Computed values

- amorphous oxide of Ga and Zn in the atomic ratio 5:1, metal with the most spin at an O vacancy (charge +1): r²SCAN (remark: not checked against measurements; a learned potential made the glass; this method's Ga and In couplings were 30 to 70% too small in two measured radicals; the isotropic part lacks core polarization; such forms are almost never the stable ones; some sites may ionize in a larger cell; some sites aren't minima in HSE06) isotropic ⁶⁹Ga hyperfine coupling (mean over 32 sites where that is Ga) 2329 MHz, isotropic ⁶⁹Ga hyperfine coupling (lowest of 32 sites where that is Ga) 672 MHz, isotropic ⁶⁹Ga hyperfine coupling (highest of 32 sites where that is Ga) 4263 MHz, scatter (1σ) of the isotropic ⁶⁹Ga hyperfine coupling (over 32 sites where that is Ga) 976 MHz, isotropic ⁶⁹Ga hyperfine coupling (mean over the 25 sites where it's bonded to 3 O) 2439 MHz
- [Ce(O<sub>2</sub>)(H<sub>2</sub>O)<sub>7</sub>]²⁺(aq), distorted tricapped trigonal prismatic, singlet, ligand bound by 2 O; ligand, in any protonation state: peroxide: ωB97M-V/SMD//B3LYP-D4 with no outer waters intrinsic atomic orbital charge on Ce 1.36 e, intrinsic atomic orbital charge on the O2 ligand -0.66 e, mean intrinsic atomic orbital charge per water ligand 0.19 e, intrinsic atomic orbital charge on the most positive H 0.433 e
- Ta(CH3O)5 adsorbed on N-terminated ε-TaN(10-11): rev-vdW-DF2 (remark: this method missed its lab check on binding energies; some starts fell apart, so it may be short-lived) harmonic free energy of adsorption at 10 Pa (200 °C) -2.76 eV, harmonic free energy of adsorption at 10 Pa (300 °C) -2.39 eV, harmonic free energy of adsorption at 10 Pa (400 °C) -2.02 eV
- decomposition of surface-bound HCOOH to surface-bound CHOH and O on Ru(10-15) with 8.9 coadsorbed CO per nm², surface cell area 1.35 nm²: harmonic transition-state theory on rev-vdW-DF2 (remark: this method missed its lab check on clean surfaces' barriers; the layer rearranges into a higher form than its reference, and a lower one may exist; the barrier may be too high, as the path starts above the reactants' lowest state; the search may have missed a lower arrangement of the layer) log10 of the forward rate constant in s⁻¹ (200 °C) -0.8, log10 of the forward rate constant in s⁻¹ (300 °C) 1.5, log10 of the forward rate constant in s⁻¹ (400 °C) 3.1, log10 of the backward rate constant in s⁻¹ (300 °C, per site at unit coverages) 4.8
- amorphous In-Ga oxide (In:Ga = 2:1), O atom (bonded to 1 In and 2 Ga; 2.28 Å from the defect) at interstitial H (charge -1; as a hydroxyl; nearest metals In at 2.5 Å, In at 2.6 Å, In at 2.7 Å, Ga at 2.8 Å and Ga at 3.1 Å): HSE06 on r²SCAN geometries (remark: such values missed their lab check; a learned potential made the glass; metals trap two of the electrons, and in HSE06 such forms are almost never as stable as charge +1; includes a lasting rearrangement of the glass) quadrupole coupling C_Q of ¹⁷O 5.64 MHz
- ordered Mg<sub>0.75</sub>Cd<sub>0.25</sub>Te [P-43m], As replacing Cd, ordered alloy: r²SCAN+rVV10 Bader charge of the As atom (defect charge +1) 0.31 e, Bader charge of the As atom (defect charge 0) 0.16 e, Bader charge of the As atom (defect charge -1) -0.20 e
- W on Ga's site with added H near the interface of amorphous Al2O3 on β-Ga2O3(-201), 2.3 Å inside β-phase Ga<sub>2</sub>O<sub>3</sub> from interface #1: HSE06 (remark: one site in one model) net spin moment (charge state 0) 2 μB, largest Hirshfeld spin of one atom, on W (charge state 0) 1.58 μB
- Co replacing Al at the coincidence interface of NiAl(110) with O-terminated α-quartz SiO<sub>2</sub>(0001), 1.74 nm² of interface per solute atom, surface cell ratio 15:8, relative rotation 30°, residual SiO<sub>2</sub> strain 2.9% / 0.8%: r²SCAN (remark: this method missed its lab check; an idealized interface, with no sites tried inside the SiO2; the partner has distorted; the conductor would break within itself first; the fracture surfaces are metastable; the bare oxygen-rich face may have a lower form) Rice-Wang change in the work of separation per solute atom (negative if embrittling) (solute on the NiAl fracture surface) -0.39 eV, change in the work of separation per area (solute on the NiAl fracture surface) -0.04 J/m²
- (001) silicon with HfO<sub>2</sub> over an interlayer of SiO<sub>2</sub>, O atom (bonded to 3 Hf at 1.96 to 2.07 Å; 1.5 Å from the defect's centre; 2.2 Å into the amorphous HfO2 from the SiO2/HfO2 interface nearest the channel's upper face) at an O vacancy (charge +2; 1.6 Å into the amorphous HfO2 from the SiO2/HfO2 interface nearest the channel's upper face) in a stack: HSE06 ΔSCF (remark: atoms' shifts narrowly missed their lab check; one small model of the interface; includes a wider rearrangement of the stack; atoms move off their sites; the defect has rebonded away from its first site; a final state kept from drawing electrons into an empty level; not converged with the cell's size) core-level O 1s binding-energy shift (relative to the same atom without the defect) 0.41 eV
- monoclinic (P21/c) Hf0.5Zr0.5O2 with Y on 6.25% of the cation sites and H on 3.12% of the anion sites, stress-free, one quasi-random Hf15Zr15Y2O62H2 cell: r²SCAN+rVV10 (remark: not checked against measurements) mean optical permittivity 4.68
- low-cristobalite SiO<sub>2</sub>(101) carrying 4.9 single (Q³) SiOH groups per 100 Å², reaction O-Al(iBu)2* + H2O → O-Al(iBu)(OH)* + isobutane (co-reactant's ligand exchange; following O-H* + Al(iBu)3 → O-Al(iBu)2* + isobutane; the grafted Al is bonded to one O and one OH of the surface), 1.63 nm² supercell: HSE06-D3(BJ)//r²SCAN+rVV10 with a ωB97M-V cluster correction (remark: not checked against measurements; includes a rearrangement of the surface) adsorption energy before reaction (negative if bound) -0.88 eV
- pristine ZrN(100), ordered monolayer of the thiol C6H6S (R-SH → RS* + ½ H2, R = phenyl), molecular coverage 3.18 nm⁻², 1 per periodic cell: rev-vdW-DF2 mean number of bonds to the surface 3 per molecule, mean bond length from the molecule's S to the surface's Zr 2.79 Å, bond length from the molecule's C to the surface's Zr 2.93 Å
- gas-phase dissociative ionization e⁻ + CrCp(NH2) → CrCp + NH2⁺ + 2 e⁻: PBE0-D3(BJ)//ωB97X-D3(BJ) (remark: not checked against measurements) thermochemical threshold energy at 0 K 14.76 eV
- ZnTe:N (F-43m, [N] = 1.1×10²¹ cm⁻³, 6.25% of the Te sublattice), non-SOC calculation, ordered array of charge-neutral dopants, undoped r2SCAN+rVV10 cell parameters: LAK on r²SCAN geometries (remark: not checked against measurements) shift of the valence band edge on doping (aligned at the host's cores) -0.021 eV, spectral weight kept by the valence band edge 89 %, share of the valence band edge on N 2.8 %, shift of the conduction band edge on doping (aligned at the host's cores) -0.636 eV, spectral weight kept by the conduction band edge 71 %, share of the conduction band edge on N 6.2 %
- amorphous InGaZnO_x (In/Ga/Zn molar ratio 1/3/6), hydroxyl's O at interstitial H (charge +1): LAK ΔSCF on r²SCAN geometries (remark: a learned potential made the glass; some sites aren't minima in HSE06; some sites include a lasting rearrangement of the glass) scatter (1σ) of the core-level O 1s binding-energy shift (over 31 sites) 0.46 eV
- monoclinic ZrO<sub>2</sub> [P2<sub>1</sub>/c], Nb replacing Zr adjacent to an interstitial H atom, charge +1, spin 1/2, about C1 symmetry, nucleus: Nb with 7 O at 2.05 to 2.21 Å and 1 H at 2.34 Å, part of the defect and with the most spin: HSE06 (remark: transition-metal guests' couplings missed their lab check; the orbital term is left out, and may be large) axial ⁹³Nb hyperfine coupling b (A∥ = a + 2b) -102 MHz
- AlSb [F-43m], oxygen on the antimony sublattice at the Sb-core 90° Shockley partial dislocation, Burgers vector 1/6⟨112⟩, line along ⟨110⟩, glide plane (111), core structure: glide set, with the double-period reconstruction, one defect per 17.5 Å of line: r²SCAN distance from O to its nearest atom (at the core, charge -1) 1.86 Å, Löwdin charge of O (at the core, charge -1) -0.82 e, distance of its best site from the core's centre (charge -1) 1.0 Å, excess Voronoi volume of its best site in the clean core (charge -1) 4.7 %
- ordered ZnSe<sub>0.25</sub>S<sub>0.75</sub> [P-43m], interstitial H atom, atomically ordered alloy, each species in equilibrium with its pure elemental phase: r²SCAN with HSE06 band edges (remark: a lower state may be missing; not checked against measurements) formation energy with Fermi level in mid gap 1.24 eV, most stable charge with Fermi level in mid gap 1 e
- NiSi [Pnma], isostructural with MnP, axes chosen so that b < a < c, one-dimensional strain normal to (010), lateral dimensions held constant: r²SCAN (remark: past the first instability in r2SCAN) in-plane normal stress (along [100], at the highest stress, positive in tension) 22.5 GPa, in-plane normal stress (perpendicular to [100] in the plane, at the highest stress, positive in tension) 12.8 GPa, shortest Si-Si distance (among the unstrained crystal's neighbours, at the highest stress) 3.44 Å, longest Si-Si distance (among the unstrained crystal's neighbours, at the highest stress) 3.44 Å, shortest Ni-Ni distance (among the unstrained crystal's neighbours, at the highest stress) 2.56 Å, longest Ni-Ni distance (among the unstrained crystal's neighbours, at the highest stress) 3.47 Å
- ScAl [Pm-3m], Au in solid solution, chemical potentials bounded by the elemental phases or spontaneous vacancy formation, competing compounds not considered: PBEsol on r²SCAN geometries (remark: the same calculation in r2SCAN missed its lab check; this route is in doubt) equilibrium activation energy of diffusion by Sc vacancies, from its most stable site (Sc-rich) 4.08 eV, equilibrium activation energy of diffusion by Al vacancies, from its most stable site (Sc-rich) 3.00 eV, equilibrium activation energy of diffusion by Sc vacancies, from its most stable site (Al-rich) 1.50 eV, equilibrium activation energy of diffusion by Al vacancies, from its most stable site (Al-rich) 4.16 eV
- Ti2AlN [P63/mmc], Cr on Al's site: r²SCAN Bader charge of Cr -0.68 e, magnetic moment of Cr 3.26 μB, relaxation volume 1.1 Å³, shortest Cr-Ti distance 2.83 Å, shortest Cr-Al distance 2.93 Å
- amorphous SiBCN with 8% H (modelled as Si28B24N54C8H10), reaction Si-N + CH3OH → Si-OCH3 + H-N of one molecule with one Si-N bond, mean over 3 typical bonds: r²SCAN on r²SCAN+rVV10 geometries (remark: barely checked against measurements; the glass is a bond-switching model; this glass's gap and easiest reactions may be those of defects; probably about 0.2 eV too low, to judge by coupled cluster on molecules; many such bonds gave no path; at some sites the attacked bond doesn't fully break) transition-state energy (relative to the free gas and the empty glass) 3.14 eV, activation barrier (from the molecule's lowest state beside the bond) 2.81 eV
- bare β-Ga2O3(010), surface Ga atom (bonded to 4 O; 0.1 Å below the adsorbate-free surface's top heavy atom; one of 2 alike) beside reacted B2H6 (split into B2H5 (on O) and H (on Ga)), coverage 0.73 per nm²: HSE06 ΔSCF on r²SCAN+rVV10 geometries (remark: its lab check passed, but had no case like this; the surface is metastable, as it has a lower form; its calibration, in a metal, may not carry over; other products may be lower) core-level Ga 2p3/2 binding energy (from the vacuum level of the adsorbate-free surface, calibrated to one measured line) 1123.34 eV
- CuAu-type In<sub>0.5</sub>Ga<sub>0.5</sub>As, Be replacing Ga adjacent to an interstitial H atom, In and Ga in alternate (001) planes (the real alloy is mostly random), charge 0, Cs symmetry, local vibrational mode: the highest of 6, mainly a stretch of As-H: PBEsol at r²SCAN's lattice (remark: the cell may be too small) harmonic wavenumber (64-site cell, one k-point) 1884 cm-1
- hydrogenated amorphous silicon-carbon alloy (a-SiC:H) with 42 at.% H (model composition Si<sub>40</sub>C<sub>44</sub>H<sub>60</sub>), reaction Si-Si + H2S → Si-SH + H-Si of one molecule with one Si-Si bond, at one 2.21 Å bond picked for a low transition state, with the attacked Si bonded to 1 H, 2 C and 1 Si, and the leaving Si to 3 C and 1 Si at angles of 88°, 100° and 115° to the bond: r²SCAN+rVV10 (remark: not checked against measurements; the glass is a bond-switching model) energy of the molecule beside the bond before it reacts (relative to the free gas and the empty glass) 0.04 eV
- [Te(HO<sub>2</sub>)(OH)<sub>3</sub>] species in an aqueous medium, seesaw, singlet, ligand bound by 1 O, protonated at O; ligand, in any protonation state: peroxide: B3LYP-D4/C-PCM with no outer waters highest harmonic wavenumber 3736 cm-1
- a single Bi adatom on bare RuO2(110), unreacted with the surface: RPBE (remark: the same calculation in r2SCAN+rVV10 missed its lab check; the slab's magnetism may be an artefact) binding energy against the free atom (positive if bound) 1.70 eV
- diamond (C), B on a lattice site adjacent to an interstitial H atom, total magnetization (μB): 1 for q = -1, 0 for q = -2: HISS (remark: the pair isn't bound at some charges) mass-weighted displacement ΔQ between the charge states (-1/-2) 0.35 amu^½ Å, largest displacement of an atom between the charge states (-1/-2) 0.08 Å
- one F atom on free-standing graphene with a single C vacancy whose 3 rim atoms are replaced by N, at the transition state for permeation: r²SCAN+rVV10 net spin moment 0.00 μB
- amorphous oxide of In and Zn in the atomic ratio 1:1, O atom (bonded to 1 In and 3 Zn; 2.70 Å from the defect) at an O vacancy holding one H (charge +1; as H on metal; the missing O was bonded to 1 In and 3 Zn; nearest metals Zn at 2.0 Å, In at 2.2 Å, Zn at 2.3 Å, In at 3.0 Å and Zn at 3.1 Å): r²SCAN (remark: such values missed their lab check; a learned potential made the glass; includes a lasting rearrangement of the glass; the sign means little, as η is near 1) quadrupole coupling C_Q of ¹⁷O -2.58 MHz, field-gradient asymmetry η 0.91
- amorphous oxide of Ga and Zn in the atomic ratio 1:2, O atom (bonded to 2 Ga and 1 Zn; 2.80 Å from the defect) at interstitial H (charge -1; as H on metal; nearest metals Zn at 1.7 Å, Zn at 1.8 Å, Zn at 1.9 Å, Zn at 2.6 Å and Zn at 3.3 Å): LAK on r²SCAN geometries (remark: such values missed their lab check; a learned potential made the glass; usually not the lowest form at this charge) quadrupole coupling C_Q of ¹⁷O 4.53 MHz
- 1T-SnS<sub>2</sub> monolayer, free-standing, with adjacent upper-face and lower-face S vacancies at minimum separation and one Nb atom: RPBE on r²SCAN+rVV10 geometries (remark: not checked against measurements; a trap on the path costs more to leave) barrier to pass through the sheet from where it lands 1.19 eV